First-principles data

Task: estimate the r2SCAN+rVV10 result for a free-standing (101) film of 12 cation layers cut from polar orthorhombic (Pca21) ZrO2 (polar axis c, 1×2 cell, with 1 × (O²⁻ added on the positive face and O²⁻ taken off on the negative face) per 74 Å² cell) (remark: not checked against measurements; rough, as the bare film leaves this phase).
Answer: reaction energy ΔE_r for placing charges on the bare slab's two surfaces (per pair, exothermic if negative) -1.169 eV